DFT results

| Crystal | Symmetry | Functional | Theoretical band gap Eg [eV] |
|---|---|---|---|
| Na2Ni3S4 | Immm | HSE | 1.6 |